First-principles data

| crystal | space group | case | observed | theory | remark | result |
|---|---|---|---|---|---|---|
| ScLaI2Br2 | #6 | - | - | HSE06+D3(BJ) | - | volume 31.6 Å³/atom |
| Ni2SiO4 spinel | - | C on the O site, 12.5% C substitution | - | r2SCAN meta-GGA | - | total spin magnetic moment of the cell 6 μB; maximum site-projected spin moment 1.687 μB |
| CrTaP | #189 | - | - | DFT (PBEsol) | - | electronic density of states near the Fermi level (within about 0.4 eV) 0.718 states/eV per atom; spin polarisation near the Fermi level 9.47 %; polycrystalline shear modulus in the Voigt-Reuss-Hill approximation 124.0 GPa; E_VRH 321.7 GPa; elastic constant C11 421.9 GPa; elastic constant C12 165.1 GPa |
| Tl3TaS4 | I-43m | - | optical gap 2.6 eV (optical transmittance edge) | DFT (PBEsol) | - | computed widest band gap in the vicinity of the Fermi level 2.394 eV; computed ε(lowest unoccupied) − ε(highest occupied) 2.394 eV |
| PtCaAs(110) surface | #26 | film 3.9 angstroms in thickness | - | HSE06 hybrid DFT | - | electron affinity 2.07 eV |
| TaCu3SSe3 | #160 | - | - | PET-OMat-S+D3(BJ) (machine-learned potential) | - | volume 21.1 Å³/atom |
| Zr4Sn | Imma | - | - | PET-OMat-S (machine-learned potential) | - | polycrystalline shear modulus in the Voigt-Reuss-Hill approximation 31.35 GPa; E_VRH 84.54 GPa; ν (Hill average) 0.348 |
| Cs5AgBr4 | I4/mmm | K substituting for Cs (next to 6 Br), 20% K | - | DFT-LDA | - | computed widest band gap in the vicinity of the Fermi level 1.305 eV; computed ε(lowest unoccupied) − ε(highest occupied) 1.305 eV |
| BaPdCuGa2 | P4/nmm | (110) surface, 6.5 Å film | - | DFT (PBEsol) | - | electronic density of states near the Fermi level (within about 0.2 eV) 0.461 states/eV per atom |
| Ir2Ru7Nb3 | #115 | neutral Ir vacancy, 48 atoms/cell | - | MGGAC | doubtful: the average over energy may be far from the value at the Fermi level itself, and can even change the other way | electronic density of states near the Fermi level (within about 0.4 eV) 0.960 states/eV per atom |
| Ni9Pt2Mn | - | thin film exposing the (0001) face, film thickness ~12 Å, {111}-oriented with respect to the parent cubic axes | - | PBEsol+DMFT | - | maximum long-time d-shell magnetic moment in the paramagnetic phase 3.769 μB; largest equal-time local magnetic moment of any d shell 3.881 μB |
| Ca4Pd3PtIn2 | P1 | - | - | r2SCAN meta-GGA | - | avg. distance from Pd to its 10 NNs 3.004 angstrom |